DFT results

formula & space group & case & method & remark & result \\
\hline
clean Ru(0001) & - & reaction [C6H15O3Si]* + Ru(dmbd)(CO)3 → [C6H15O3Si]Ru(dmbd)(CO)2* + CO (Ru(dmbd)(CO)3 = tricarbonyl(2,3-dimethylbutadiene)ruthenium) at a full inhibitor layer of trimethoxy(propyl)silane (bound by Si(nPr)(OMe)3 → SiC6H15O3* + ½ H2; 1.9 per nm²), surface cell area 1.57 nm², p = 10 Pa & transition-state theory on rev-vdW-DF2//r2SCAN+rVV10 & not checked against measurements; with estimated vibrations & log10 of the rate constant of the reaction from the adsorbed state in s⁻¹ (250 °C) -4.4 \\
gaseous SnF4(OH2)⁻ & - & doublet, in loosely held pieces, anion of: aquatetrafluorotin & ωB97X-D3(BJ) & - & Hirshfeld charge on the Sn atom 0.52 e; least positive Hirshfeld charge on one F atom -0.37 e; most positive Hirshfeld charge on one F atom -0.32 e; Hirshfeld spin population on the Sn atom 0.61; lowest Hirshfeld spin population on one F atom 0.04; highest Hirshfeld spin population on one F atom 0.15 \\
molybdenum (Mo) & Im-3m & step along [0-11] (that of faces tilted towards (100)) on the (211) surface, obtained from the unreconstructed stepped (411) surface with single-layer steps and 4.5 Å terraces & RPBE on rescaled PBEsol geometries & the same calculation in r2SCAN+rVV10 missed its lab check; depends on the convention for the terraces' area, here their perpendicular projection & step formation energy per period 363 meV; step formation energy per length 80.8 meV/Å \\
Ga2O3 (amorphous) & - & O atom (bonded to 3 Ga; 2.67 Å from the defect) at an O vacancy holding one H (charge -1; as H on metal; the missing O was bonded to 4 Ga; nearest metals Ga at 1.2 Å, Ga at 1.5 Å, Ga at 3.2 Å, Ga at 3.4 Å and Ga at 3.4 Å) & r2SCAN & such values missed their lab check; a learned potential made the glass; metals trap two of the electrons, and in HSE06 such forms are almost never as stable as charge +1 & quadrupole coupling C_Q of ¹⁷O 7.40 MHz; field-gradient asymmetry η 0.14 \\
reduced-density amorphous InGaZnO4 (ρ = 5.53 g cm⁻³) & - & In atom (with a share of the trapped electrons; neighbours O at 2.13, 2.17, 2.21 and 2.27 Å; nearest metal In at 2.76 Å; 2.05 Å from the defect) at an O vacancy (charge 0; the missing O was bonded to 4 In; nearest metals In at 2.0 Å, In at 2.1 Å, In at 2.5 Å, In at 2.5 Å and Ga at 3.5 Å) & r2SCAN & not checked against measurements; a learned potential made the glass; with the core hole its sign may differ & initial-state In 1s binding-energy shift (relative to its element's mean in the defect-free film) 0.60 eV; initial-state In 1s binding-energy shift (relative to the same atom without the defect) 0.18 eV \\
interstitial molecular O2 in amorphous indium zinc oxide (In:Zn = 2:1) & - & at a site beside a void where it rests at charge 0 as a triplet O2 molecule, with O bonded to Zn at 2.20 Å, and O bonded to Zn at 2.22 Å, Fermi level at the conduction band minimum, against O2 gas & r2SCAN & a learned potential made the glass; not checked against measurements, and a related check on crystals missed; without dispersion; one site in one model; includes a lasting rearrangement of the glass & formation energy (charge -1) 0.30 eV \\
Al5W in the amorphous state & - & melt-quench model & LDA on PBEsol geometries & a learned potential made the glass & density of states at the Fermi level 0.40 states/(eV atom); energy above the P6322 crystal 0.197 eV/atom \\
AlBr(ads) on Al3Ta(110) with Al termination & - & - & optB88-vdW//rev-vdW-DF2 & the same calculation in rev-vdW-DF2 missed its lab check on binding energies; the surface itself rearranges; some starts fell apart, so it may be short-lived & harmonic free energy of adsorption at 10 Pa (200 °C) -0.27 eV; harmonic free energy of adsorption at 10 Pa (300 °C) -0.03 eV; harmonic free energy of adsorption at 10 Pa (400 °C) 0.21 eV \\
single gas-phase pair of neutral Fe and In atoms & - & for the lowest-energy unrestricted determinant found & scalar-relativistic r2SCAN & spin-contaminated, so the true ground state's may differ & net number of unpaired spins (0.45 Å apart) 1; net number of unpaired spins (0.9 Å apart) 1; net number of unpaired spins (1.2 Å apart) 1; net number of unpaired spins (1.3 Å apart) 1; net number of unpaired spins (1.4 Å apart) 1; net number of unpaired spins (1.5 Å apart) 3 \\
the reaction CH3CH2CH* → CH3CH2C* + H* on Si-terminated TiSi(210) (axes b < c < a) & - & - & rev-vdW-DF2 & not checked against measurements & reaction energy (each species adsorbed separately) 0.40 eV \\
gas-phase dissociative ionization e⁻ + thiophene → C4H3S⁺ (SMILES [c]1ccsc1) + H + 2 e⁻ & - & - & r2SCAN-D4//ωB97X-D3(BJ) & not checked against measurements; a ground state's spin is unsure & thermochemical threshold energy at 0 K 13.51 eV \\
aqueous cleavage of the Hf-O bond of Hf(OH)3-OTi(OH)3 (a cluster model of doped or mixed HfO2) by acid hydrolysis with H3O⁺ & - & reactants plus 3 explicit H2O, etchant conc. 1 M, hydrolysis route & ωB97M-V/SMD//B3LYP-D4 & this method missed its lab check; the metal has fewer neighbors than in many solids, so may react far more easily than its film; the metal may hold too few waters; ωB97M-V's barriers on metals are below measured ones; forms with a further bridge, which can be much lower, were left out & Gibbs energy barrier at 25 °C (largest rise from the reactants or any minimum reached first) 75.7 kJ/mol; log10 of the Eyring rate per bond in s⁻¹ (25 °C, 1 mol/L of etchant) -0.5 \\
4H-silicon carbide & - & O substituting for C paired with a Si vacancy (O_C–V_Si), 4H polytype, charge -2, on the Si site with 4 C at 1.88 to 1.89 Å and the C site with 4 Si at 1.88 to 1.90 Å, atom: C with 3 Si at 1.77 to 1.78 Å, 2.1 Å from the defect & PBEsol ΔSCF on r2SCAN geometries & such values missed their lab check & core-level C 1s binding-energy shift (relative to the same site in the perfect crystal) -2.52 eV; core-level C 1s binding-energy shift (relative to the mean over C's sites in the perfect crystal) -2.55 eV \\
α-cristobalite SiO2(101) with 4.9 single silanols per nm² & - & C atom (in C2H8NSi; bonded to 3 H and C) of the adsorbed product of the step O-SiH2(NEt2)* → O-SiH2(NHEt)* + CH2=CH2 (earlier: SiH2(NEt2)2 binds at O-H and loses NEt2 as HNEt2), coverage 0.61 per nm² & HSE06 ΔSCF on r2SCAN+rVV10 geometries & not checked against measurements; the product may have lower forms & core-level C 1s binding-energy shift (relative to C bonded to 3 H and C in gaseous SiH2(NEt2)2) 0.29 eV \\
MoOCl adsorbed on Si-terminated Mo3Si(110) & - & - & r2SCAN+rVV10//rev-vdW-DF2 & the same calculation in rev-vdW-DF2 missed its lab check on binding energies & harmonic free energy of adsorption at 10 Pa (200 °C) -3.65 eV; harmonic free energy of adsorption at 10 Pa (300 °C) -3.36 eV; harmonic free energy of adsorption at 10 Pa (400 °C) -3.07 eV \\
180° domain wall on the (11-20) plane in wurtzite Al0.833Yb0.167N & - & armchair inversion domain boundary, single random configuration of 240 sites & r2SCAN+rVV10 & - & mean bond length of Al (inside a domain) 1.909 Å; mean bond length of Yb (inside a domain) 2.172 Å; mean bond length of Al (at the wall) 1.903 Å; mean bond length of Yb (at the wall) 2.178 Å \\
COH(ads) → CO(ads) + H(ads) on NiSi(111) with mixed Ni/Si termination & - & - & harmonic transition-state theory on RPBE//rev-vdW-DF2 & - & log10 of the forward rate constant in s⁻¹ (200 °C) 6.5; log10 of the forward rate constant in s⁻¹ (300 °C) 7.5; log10 of the forward rate constant in s⁻¹ (400 °C) 8.2; log10 of the backward rate constant in s⁻¹ (300 °C, per site at unit coverages) -3.2 \\
Pca21-phase ZrO2 with Ce on 12.5% of cation sites, the Ce dopants taking adjacent cation planes normal to the polar phase's c axis in succession & - & homogeneous switching, Pca2_1 → Pbcm → Pca2_1 with O crossing the cation planes, stress-free Zr28Ce4O64 cell & HSE06 on r2SCAN+rVV10 geometries & - & theoretical band gap (at the transition state) 3.9 eV \\
(111) surface of iridium with 25% of its fcc hollows occupied by oxygen in a 2×2 superstructure & - & surface Ir atom (bonded to H and 12 Ir; 3.5 Å below the adsorbate-free surface's top heavy atom) beside reacted Ta(NMe2)5 (split into C10H28N5Ta (on Ir and O) and 2 × H (on Ir)), adsorbed at a surface density of 0.98 × 10¹⁴ per cm² & r2SCAN+rVV10 & other products may be lower & bond length Ir-H 1.81 Å; shortest bond length Ir-Ir 2.62 Å; longest bond length Ir-Ir 3.10 Å \\
Al(111) with 3.6 H/nm² on the terrace & - & etch step *AlH + *H → AlH2(g) (the Al is an adatom, and takes H from the terrace), simulation cell with a 1.10 nm² cross-section parallel to the surface & r2SCAN+rVV10 & not checked against measurements; the open-shell product is less sure & overall barrier (largest rise from any state to a later one, desorption included) 2.47 eV \\
Pca2₁ HfO2 with 3.12% Mg on cation sites, compensated by vacancies on 1.56% of O sites & - & (001) film, +3% epitaxial strain, one Hf31MgO63 SQS supercell & r2SCAN+rVV10 & not checked against measurements & mean static permittivity (at fixed strain) 24.7; static permittivity normal to the film (at fixed strain) 25.4; mean optical permittivity 4.63; static permittivity along the long axis a (at fixed strain) 20.0; static permittivity along b (at fixed strain) 28.7; static permittivity along the polar axis c (at fixed strain) 25.4 \\
MoF2 adsorbed on Mo/N-terminated β-Mo2N(001) & - & - & rev-vdW-DF2 & - & net Bader charge on the adsorbate -0.69 e; work function change on adsorption (one adsorbate per 1.08 nm²) 0.01 eV; highest harmonic wavenumber of the adsorbate 498 cm-1 \\
Pca2₁ HfO2 with 6.25% Bi on cation sites, compensated by vacancies on 1.56% of O sites & - & zero stress, single Hf30Bi2O63 SQS cell, homogeneous polarization switching with polar and spacer layers interchanged & LDA & not checked against measurements & energy of the reversed state relative to the start, with the dopants left in place 28.1 meV per formula unit; spontaneous polarization (half the charge switched along c) 51.6 μC/cm² \\
amorphous indium-gallium oxide (1:1 In:Ga) & - & O atom (bonded to 1 In and 2 Ga at 1.80 to 2.06 Å), quenched sample no. 4, free of defects & HSE06 on r2SCAN geometries & such values missed their lab check; a learned potential made the glass & quadrupole coupling C_Q of ¹⁷O 5.40 MHz \\
gaseous Mo(PhEt)(CO)⁺ & - & doublet, cation of: carbonyl(ethylbenzene)molybdenum & ωB97X-D3(BJ) & - & shortest Mo-C distance (center to ligand) 2.043 Å; longest Mo-C distance (center to ligand) 2.285 Å; C-Mo-PhEt angle 125 degrees \\
gaseous ZrMe⁻ & - & triplet, anion of: methylzirconium & ωB97X-D3(BJ) & - & Hirshfeld charge on the Zr atom -0.58 e; Hirshfeld charge on the methyl ligand -0.42 e; Hirshfeld spin population on the Zr atom 1.95; Hirshfeld spin population on the methyl ligand 0.05 \\
CaF2 & Fm-3m & Zr on Ca's site & r2SCAN with HSE06 band edges & a further charge may be stable & highest stable charge 2 e; lowest stable charge 0.00 e \\
single gas-phase pair of neutral V and Rb atoms & - & lowest electronic state found, interaction energy divided by the bare nuclear Coulomb repulsion & scalar-relativistic r2SCAN & not checked against measurements; r2SCAN's free V atom has a configuration that isn't the lowest in CCSD(T) & screening function (2.6 Å apart) -1.6e-05; screening function (2.8 Å apart) -8e-05 \\
gas-phase reaction BH2F → BH2 + F & - & - & CCSD(T)//PBE0-D3(BJ) & not checked against measurements & bond dissociation enthalpy at 298 K 704.0 kJ/mol \\
3C-SiC (F-43m) with P on 6.25% of the Si sites (3.0×10²¹ cm⁻³) & - & periodic array of neutral dopants, at the undoped r2SCAN lattice, no spin-orbit coupling & r2SCAN & not checked against measurements & Fermi level above the conduction band edge 0.931 eV \\
amorphous Al2O3 surface at a coverage of 7.2 OH per nm² & - & W atom (bonded to O and 4 Cl, and to O of the surface) of intact adsorbed WOCl4, adsorbed at a surface density of 0.90 × 10¹⁴ per cm² & r2SCAN on r2SCAN+rVV10 geometries & one small patch, and a learned potential made the glass; the surface is metastable, as it has a lower form; a bond of the surface opens; less sure, as electrons probably drifted into a level that the hole pulls down & Bader charge of W (with the core hole, counting its charge) 2.37 e; adsorbate's gain of Bader electrons with the core hole (which overstates the charge transfer) 0.22 \\
amorphous phase of Zn2SiO4 & - & reaction Zn-O + H2O → Zn-OH + H-O of one molecule with one Zn-O bond, for cleavage of one typical Zn–O bond of length 2.07 Å, Zn center bound to 5 O, departing O bound to 1 Si and 3 Zn, angles at O of 96°, 117° and 121° to the bond & r2SCAN+rVV10 & not checked against measurements; a learned potential made the glass; other bonds change too; the search is unsure in glasses with a metal & energy of the molecule beside the bond before it reacts (relative to the free gas and the empty glass) 0.48 eV \\